Calculated properties

## FeSbP [Pmn2<sub>1</sub>]
GGA-PBEsol results
remark: without LO-TO splitting
ω<sub>max</sub>(Γ): 422 1/cm

## Sr<sub>2</sub>Cu<sub>2</sub>MgO<sub>2</sub>Se<sub>2</sub> [I4/mmm]
MACE-MPA-0 (machine-learned potential) results
remark: without LO-TO splitting
ω<sub>max</sub>(Γ): 549 1/cm